First-principles data

crystal & symmetry & functional & remark & volumetric mass density [g cm⁻³] \\
\hline
Ag$_2$ZnP$_2$O$_7$ (silver zinc pyrophosphate) & P4$_2$/mnm & r²SCAN & - & 4.81 \\
Ag2MgF4 & Cmmm & r²SCAN & elastically unstable & 5.75 \\
Ba$_2$PtAl$_2$ & R$\bar{3}$m & r²SCAN & elastically unstable & 5.22 \\
La$_3$RhSn$_3$Ge$_2$ & P$\bar{6}$2m & r²SCAN & - & 7.49 \\
Ag$_5$AuF$_6$ & C2/m & r²SCAN & - & 7.87 \\
Sm$_2$Ru$_3$Ge$_5$ & Ibam & r²SCAN & - & 8.99 \\
Ca$_2$FeO$_4$ & Pbam & r²SCAN+U & - & 3.97 \\
HgRhF$_6$ & R$\bar{3}$ & r²SCAN & - & 6.19 \\